Computed values

Calculations on Ca₃SrO₄ (Cmmm) with vdW-DF-cx (remark: doubtful: it includes the strain energy of another functional's geometry) yield an E_form of -3.23 eV per atom.

With r²SCAN, we obtain for BaLuPd₂P₂ (P3̄m1) (keeping the BaLaPd₂P₂ lattice) a room-temperature resistivity of 26.6 uOhm cm.

With r²SCAN, we obtain for chalcopyrite MgSiN2 (I-42d) an E_form of -1.34 eV per atom.

With HISS, we obtain for Sc₂RuPd (P4/mmm) a density of states N(E) averaged over approximately EF ± 0.2 eV of 0.209 states/eV per atom and a ⟨vF⟩ of 7.067 10⁵ m/s.